Simulation summary

TiNbB4 [P6/mmm]
functional: r2SCAN
plasma energy in r2SCAN: 6.52 eV
resistivity at 300 K of a square wire 8 nm wide in r2SCAN: 16.6 μΩ cm
phonon-limited resistivity at 77 K by Ziman's formula in r2SCAN: 0.29 μΩ cm
Drude lifetime of the electrons at 300 K in r2SCAN: 17.7 fs
rise of the phonon-limited resistivity with temperature at 300 K in r2SCAN: 0.506 % per K
ratio of the highest to the lowest resistivity by direction in r2SCAN: 1.06